Compound  Space group  Case  Theory  Remark  Result
Mn2B  I4/mcm  (100)-oriented surface, 5.0 Å film  DFT-LDA  doubtful: it includes the strain energy of another functional's geometry  surface energy 4.40 J/m^2
Co2Pt  I4/mmm  (110)-oriented surface, 7.4 Å film  BEEF-vdW  doubtful: it includes the strain energy of another functional's geometry  surface energy 2.15 J/m^2
Zr2N2O  I4/mmm  neutral interstitial N, 25-atom cell, from the pure elements  r2SCAN+D3(BJ)-ATM  doubtful: it includes the strain energy of another functional's geometry  E_f 2.60 eV
PbAl2ZrO6  P-3m1  (10-10) surface, 11.9 Å film  HSE06 hybrid DFT  -  E_vac − E_CBM 2.44 eV
Ga3BN2P2  P3m1  (11-20)-oriented surface, 5.0 Å film  HSE06 hybrid DFT  -  calculated Eg (direct) 1.877 eV
LiNbO3-type ZnSnO3  -  Au on the Sn site, 1 in 8  MACE-MPA-0 (machine-learned potential)  -  substitutional energy 6.15 eV
TlHF2  I4/mcm  (100)-oriented surface, 8.8 Å film  HSE06 hybrid DFT  -  surface energy 0.12 J/m^2
WReS4  Cm  2D sheet, 2 layers  r2SCAN meta-GGA  -  density of states N(E) averaged over approximately EF ± 0.2 eV 0.467 states/eV per atom
NbTe3  Cmcm  2D sheet, 1 layer  rev-vdW-DF2  -  vacuum work function 5.02 eV
Y2RhSn  P2_1/m  (010)-oriented surface, 7.7 Å film  optB88-vdW  -  density of states N(E) averaged over approximately EF ± 0.2 eV 0.729 states/eV per atom
NbVC  P3m1  neutral Nb-on-vanadium antisite (site 2 of 3), 36-atom cell  r2SCAN meta-GGA  -  average nearest-neighbor outward relaxation at the defect site 0.053 angstrom; maximum displacement of a host atom from its unrelaxed position 0.057 angstrom
Cs2SnHgBr6  R-3  neutral interstitial Br, 30-atom cell, from the pure elements  r2SCAN meta-GGA  doubtful: it includes the strain energy of another functional's geometry  E_f 0.23 eV
Ti2Pd2Ni2InAl  P-4m2  Li on the Pd site, 1 in 8  MACE-MPA-0 (machine-learned potential)  -  substitutional energy 1.11 eV
Hf3ZrS5Te3  Pm  neutral S vacancy (site 2 of 5), 24-atom cell, from the pure elements  vdW-DF2  doubtful: it includes the strain energy of another functional's geometry  E_f 4.25 eV
MgV4AlC2  P-6m2  -  DFT-LDA  doubtful: it includes the strain energy of another functional's geometry  ΔHf -0.42 eV per atom
In2AlAsSb2  I-4m2  (100)-oriented surface, 8.8 Å film  MS-B86bl  -  IP 4.66 eV